LiCrN2 (I-42d), double counting: following, bands: r2scan, kelvin: 600
functional: r2SCAN+DMFT at 600 K
magnetic-ion character at the poorer band edge in DMFT, set to 0 if gapless or if a wide band determines the gap: 0.00 %